Calculated properties

DFT (PBEsol) gives the (100) surface of IrF4 [Fdd2] (9.4 Å film) (remark: doubtful) a surface energy of 0.6 J/m². vdW-DF3-opt1 predicts that a (0001) slab of delta-Y$_{4}$Zr$_{3}$O$_{12}$ (8.8 Å thick film) has an ionization energy of 6.9 eV. PBEsol+D3(BJ) predicts that N at the O position in cubic Ba$_{2}$CdPoO$_{6}$ [Fm$\bar{3}$m] (site fraction 1/24) has a total spin magnetic moment of the cell of 1.076 μ_B and a maximum atom-resolved spin moment of 0.893 μ_B. hybrid DFT (HSE06) predicts that the (101) surface of Rb2PdI6 [I4/m] (12.7 Å film) has a theoretical minimum direct band gap of 1.126 eV. hybrid DFT (HSE06) gives a (100) slab of monoclinic HgGeSe [P2$_{1}$/m] (11.8 Å thick film) (remark: doubtful) a work function φ of 4.1 eV. DFT (PBEsol) predicts that the (110) surface of Cs5HF4 [I4/m] (20.1 Å film) has an ionization energy of 3.0 eV. DFT (r2SCAN) gives tetragonal Ti$_{4}$Ru$_{5}$Al [P4/mmm] a formation energy of -0.9 eV/atom. GAM gives a (101) slab of tetragonal Zr$_{2}$Sn [I4/mmm] (13.8 Å thick film) a density of electronic states g(E) within roughly 0.2 eV on either side of the Fermi level of 0.848 states/eV per atom. DFT (r2SCAN) gives a (100) slab of orthorhombic Pd$_{3}$Se [Cmcm] (7.7 Å thick film) a surface energy of 1.3 J/m². optPBE-vdW predicts that Se at the As position in orthorhombic ordered InP$_{0.75}$As$_{0.25}$ [Pmm2] (site fraction 1/4) (remark: doubtful: it includes the strain energy of another functional's geometry) has a substitution energy E$_{sub}$ of 0.0 eV. hybrid DFT (HSE06) gives a (101) slab of tetragonal Ta$_{2}$Ge [I4/mcm] (6.0 Å thick film) a density of electronic states g(E) within roughly 0.2 eV on either side of the Fermi level of 0.640 states/eV per atom. DFT (PBEsol) predicts that a (100) slab of orthorhombic NaCoF$_{3}$ [Pnma] (8.4 Å thick film) (remark: not the ground state) has a surface energy of 0.5 J/m².